DFT results

Task: estimate the PBE result for MoIrO5 [Amm2, no. 38] ((001) plane strained biaxially by +3%).
Answer: D(E) averaged from about 0.2 eV below to about 0.2 eV above EF 0.334 states/eV per atom and mean in-plane stress (negative in compression) 13.35 GPa

Task: estimate the LDA result for VTi2C3 [Immm, no. 71] ((100) plane strained biaxially by +1%).
Answer: D(E) averaged from about 0.2 eV below to about 0.2 eV above EF 0.334 states/eV per atom